formula  space group  case  theory  remark  isotropic hyperfine interaction a_iso with platinum-195 [MHz]
alpha-Al2O3  R-3c  platinum dopant on an aluminum site, charge +2, spin 1/2, about C1 symmetry, nucleus: Pt with 6 O at 1.90 to 1.98 Å, part of the defect and with the most spin  DD-PBE0 on HSE06 geometries  transition-metal guests' couplings missed their lab check; much of the isotropic part may be the PAW potential's error; the orbital term is left out, and may be large  -580